HSE06 on r²SCAN geometries gives a Ga atom (neighbours O at 1.83, 1.85 and 1.95 Å; H at 1.52 Å; nearest metal Ga at 2.72 Å; 1.52 Å from the defect) at an O vacancy holding one H (charge -1; as H on metal; the missing O was bonded to 3 Ga; nearest metals Ga at 1.6 Å, Ga at 1.7 Å, Ga at 2.2 Å, Zn at 3.3 Å and Ga at 3.5 Å) in amorphous gallium zinc oxide with an atomic Ga:Zn ratio of 2:1 (remark: such values missed their lab check; a learned potential made the glass; metals trap two of the electrons) a ⁷¹Ga QCC (C_Q) of -34.7 MHz and an EFG asymmetry parameter η of 0.80.

LAK on r²SCAN geometries gives a Ga atom (bonded to 5 O; 3.56 Å from the defect) at interstitial H (charge -1; as H on metal; nearest metals Ga at 1.5 Å, Ga at 2.7 Å, Ga at 2.9 Å, In at 3.2 Å and Ga at 3.3 Å) in amorphous In-Ga oxide (In:Ga = 1:5) (remark: such values missed their lab check; a learned potential made the glass; usually not the lowest form at this charge; includes a lasting rearrangement of the glass) a ⁷¹Ga QCC (C_Q) of -17.4 MHz.